{"formula": "ZnInAsTe", "sg": "R3m, rhombohedral", "case": "In-site Mg, under the most favorable growth conditions for the defect", "xc": "r²SCAN+rVV10 with HSE06 band edges", "defect formation energy of the 0 charge state for EF at the valence band edge [eV]": 0.99, "defect formation energy of the -1 charge state for EF at the valence band edge [eV]": 1.03}
{"formula": "rock salt lead telluride", "case": "Te-site N, under the most favorable growth conditions for the defect", "xc": "r²SCAN+rVV10 with HSE06 band edges", "defect formation energy of the +1 charge state for EF at the valence band edge [eV]": 3.83, "defect formation energy of the 0 charge state for EF at the valence band edge [eV]": 3.50, "defect formation energy of the -1 charge state for EF at the valence band edge [eV]": 3.50}
{"formula": "SnGeS3", "sg": "P2_1/c, monoclinic", "case": "Sn-site Sb, under the most favorable growth conditions for the defect", "xc": "r²SCAN+rVV10 with HSE06 band edges", "remark": "further charges may be stable", "defect formation energy of the +1 charge state for EF at the valence band edge [eV]": -0.55, "defect formation energy of the 0 charge state for EF at the valence band edge [eV]": 0.94, "defect formation energy of the -1 charge state for EF at the valence band edge [eV]": 2.14, "defect formation energy of the -2 charge state for EF at the valence band edge [eV]": 3.73, "defect formation energy of the -3 charge state for EF at the valence band edge [eV]": 4.80}
{"formula": "marcasite-type ruthenium diantimonide", "sg": "Pnnm, orthorhombic", "case": "Sb-site As, under the most favorable growth conditions for the defect", "xc": "r²SCAN with HSE06 band edges", "defect formation energy of the +2 charge state for EF at the valence band edge [eV]": 0.63, "defect formation energy of the 0 charge state for EF at the valence band edge [eV]": 0.27}